Calculated properties

Crystal, Space group, Case, Theory, Result
tungsten(IV) selenide (WSe2), -, "ultrathin sheet, biaxial strain ε∥ = +2%", DFT (PBEsol), E_vac − E_CBM 3.8 eV
Ba1 O6 Ru2 Sr1, No. 44, ε_biax = -0.5% in the (001) plane, DFT (PBE), average volume per atom 13 Å3/atom